Simulation summary

crystal & symmetry & case & method & energy of formation [eV/atom] & expt. \\
\hline
monoclinic Mg3Fe3O8 & C2/m & - & r2SCAN+U & -2.18 & - \\
CuCl2 & C2/c & - & r2SCAN+rVV10 & -0.77 & CuCl2 (C2/m): formation enthalpy -220.1 kJ/mol, or -0.7604 eV/atom (298 K) \\
V5Pd & F-43m & - & DFT-PBE & 0.07 & - \\
hexagonal Ta2BAs & P6_3/mmc & - & DFT-PBE & -0.69 & - \\
HfNI & Pmmn & - & r2SCAN+rVV10 & -1.68 & - \\
orthorhombic CsCoMnS3 & C222_1 & - & r2SCAN+rVV10 & -0.96 & - \\
triclinic Sb3O2ClF4 & P-1 & - & r2SCAN+rVV10 & -1.97 & - \\
triclinic Li3Co3Te2O12 & P-1 & - & r2SCAN+rVV10 & -1.51 & - \\
rhombohedral NaScS2 & R-3m & - & DFT-PBE & -1.76 & - \\
cubic Gd3AuN & Pm-3m & - & DFT-r2SCAN & -1.01 & - \\
tetragonal Mn3FeTe4 & I-42m & - & r2SCAN+rVV10 & -0.37 & - \\
hexagonal WMoC2 & P-6m2 & - & DFT-r2SCAN & -0.17 & - \\
K2MgCrF6 & Pmc21 & - & r2SCAN+U & -3.22 & - \\
KAgSe & P4/nmm & - & DFT-r2SCAN & -0.80 & - \\
orthorhombic UReB4 & Pbam & no spin & DFT-r2SCAN & -0.55 & - \\
BaAl2Ge2 & Pnma & - & DFT-r2SCAN & -0.49 & - \\
Ba2PbSn2S5 & P-1 & - & r2SCAN+rVV10 & -1.33 & - \\
rhombohedral Hf2TiI6 & R-3m & - & r2SCAN+rVV10 & -0.81 & - \\
monoclinic Ba2ThO4 & C2/m & - & DFT-r2SCAN & -3.34 & - \\
rhombohedral KAg(CN)2 & R-3 & - & DFT-r2SCAN & -0.05 & KAg(CN)2 (P-31c): formation enthalpy -16 kJ/mol \\
orthorhombic LaPS & Pnma & - & DFT-r2SCAN & -1.84 & - \\
RbCrO2 & R-3m & - & r2SCAN+U & -2.01 & - \\
monoclinic TlSr2SbO6 & P2_1/c & - & DFT-r2SCAN & -2.13 & - \\
triclinic MnV3(OH)12 & P1 & - & r2SCAN+U+rVV10 & -1.55 & - \\
triclinic NaYSi2O4(OH)4 & P1 & - & r2SCAN+rVV10 & -2.39 & - \\
orthorhombic YRhB4 & Cmmm & - & DFT-r2SCAN & -0.67 & - \\
cubic Sr3AsCl3 & Pm-3m & - & DFT-r2SCAN & -2.35 & - \\
orthorhombic CNBr & Pmmn & - & r2SCAN+rVV10 & 0.52 & formation enthalpy 32.5 kcal/mol (298 K, alkaline hydrolysis calorimetry) \\
tetragonal ScCo2C2 & I4/mmm & - & DFT-r2SCAN & -0.09 & - \\
monoclinic Pd2HgSb2 & P2_1/m & no spin & r2SCAN+rVV10 & -0.32 & - \\
hexagonal Hg3AsTe4Cl & P6_3mc & - & r2SCAN+rVV10 & -0.25 & - \\
hexagonal cesium hexachloroniobate(V) (CsNbCl6) & P6_322 & - & DFT-PBE & -1.55 & - \\